Computed values

Within HSE06-D3(BJ)//r²SCAN+rVV10, the etch step (*Si)GeF3 + HF(g) → *SiH + GeF4(g) (HF breaking the last Ge-Si back bond) on H-terminated Si(111) (one H per surface Si atom) (1.15 nm² cell) (remark: r2SCAN+rVV10 missed its lab check on barriers; a lower path may exist) is found to have an E_act (adsorbed reactants → TS) of 2.25 eV, a ΔE‡ measured from the separated reactants of 1.95 eV and a backward barrier from the surface-bound products of 1.64 eV.